Calculated properties

| Formula | Space group | Functional | Bulk modulus [GPa] |
|---|---|---|---|
| Fe2CdCaGe4O12 | C2 | PET-OMat-S (machine-learned potential) | 95 |
| intermetallic Fe5Pt4Ni7 | Pmmm | GGA-PBEsol | 230 |
| TiNbMo5 | Fmm2 | PET-OMAD-S (machine-learned potential) | 206 |
| intermetallic VIr5 | Cmmm | MACE-MPA-0 (machine-learned potential) | 374 |
| ScTi3Co2Ni6 | Cm | SevenNet-l3i5 (machine-learned potential) | 166 |
| ordered Mg0.5Zn0.5FePd6 | I4/mmm | SevenNet-l3i5 (machine-learned potential) | 166 |
| intermetallic Pd5Ni2 | I4/mmm | GGA-PBEsol | 207 |
| bismuth indium selenide BiIn3Se6 | P2_1/m | GGA-PBEsol | 25 |
| ordered Mg0.5Hg0.25Zn0.25Se | I-4 | GGA-PBEsol | 52 |
| cesium cadmium bismuth bromide CsCdBiBr6 | P312 | PET-OMAD-S (machine-learned potential) | 12 |
| lanthanum nickel germanide LaNi4Ge2 | I4/mcm | MACE-MPA-0 (machine-learned potential) | 125 |
| intermetallic MgZr3 | R-3m | EAM (force field) | 86 |
| CaZn3Al | I4mm | GGA-PBEsol | 62 |
| ordered Hf0.5Ti0.5SSe | P2/m | r2SCAN+D3(BJ) | 37 |
| YZn2Ga2 | P4/nmm | SevenNet-0 (machine-learned potential) | 74 |
| HfZr2Ru3 | P-3m1 | PET-MAD-S 1.6 (machine-learned potential) | 130 |
| Zn2GeSi2O8 | C2/m | GGA-PBEsol | 171 |
| ordered Cd0.25Zn0.75S0.75Te0.25 | Cm | Stillinger-Weber (force field) | 81 |
| Pd2TeSe6 | P-31m | SevenNet-l3i5 (machine-learned potential) | 26 |
| ordered In0.5Al0.5S | C2/m | SevenNet-0 (machine-learned potential) | 12 |
| intermetallic Y4Ag2ZnAl | R-3m | GGA-PBEsol | 71 |
| intermetallic Ag5Pd3Al | Imm2 | EAM (force field) | 130 |
| ordered Ba0.5Sr0.5Al2S4 | C222 | PET-MAD-S 1.6 (machine-learned potential) | 38 |
| Cd2Hg3S2Te3 | R3m | Stillinger-Weber (force field) | 48 |